crystal  symmetry  theory  Pb-site bond length averaged over the 6 nearest neighbours [Å]
Ba3Sr2PbO6  C2  hybrid DFT (HSE06)  2.722